Crystal, Theory, Energy of the quartet relative to the doublet [kJ/mol]
gaseous Ru((CH3)3CNH)F4, PBE0-D3(BJ)//ωB97X-D3(BJ), 25.7